First-principles data

| compound | space group | system | method | result |
|---|---|---|---|---|
| Na2ZnSi2S6 | Cc | - | DFT-r2SCAN | hull distance 3 meV atom⁻¹; cohesive energy (E_coh) 3.84 eV atom⁻¹; crystal density 2.43 g/cm^3 |
| Ca2TaN3 (calcium tantalum nitride) | Cmc2_1 | - | DFT-r2SCAN | electron effective mass 1.40 m_0 |
| intermetallic IrPd2Al8 | C2/m | Ir-193 Mossbauer data | DFT-r2SCAN | isomer shift (IS) at the Ir site relative to Ir metal 0.77 mm/s |
| Ba6Mg23 | Fm-3m | - | DFT-r2SCAN | C11 45.8 GPa; C12 16.1 GPa; C44 19.7 GPa |
| C8H10CdClN5O2S2 | P2_1 | - | r²SCAN+rVV10 | 4d orbital population per Cd atom (occupied states) 10; VBM-referenced center of mass of the occupied Cd 4d partial DOS -7.31 eV; 2p orbital population per C atom (occupied states) 2.4; VBM-referenced center of mass of the occupied C 2p partial DOS -6.15 eV; 2p orbital population per O atom (occupied states) 4.7; VBM-referenced center of mass of the occupied O 2p partial DOS -4.17 eV |
| RbBaUI6 (rubidium barium uranium iodide) | P-31c | - | r²SCAN+U | modulus of the U atomic spin moment with SO coupling 2.76 Bohr magnetons; total spin magnetization with SOC 2.90 μB per formula unit |
| NaTlNpF6 (sodium thallium neptunium fluoride) | P-31c | - | r²SCAN+U | spontaneous magnetization 0.19 T |
| intermetallic Pd5Cu2Ag2 | P-1 | - | DFT-r2SCAN | heat of formation -0.04 eV atom⁻¹ |